When SbSiTe3 in R-3 (scheme: MBD-FI, parts: layers) is calculated with HSE06 without dispersion (on r2SCAN+rVV10's structures), the exfoliation energy (HSE06, no vdW correction) is 0.2 meV/Å².
We ran HSE06 without dispersion (on r2SCAN+rVV10's structures) on ScAlTe3 in Ama2 (scheme: MBD-FI, parts: layers) and found that its exfoliation energy (HSE06, no vdW correction) is -1.1 meV/Å².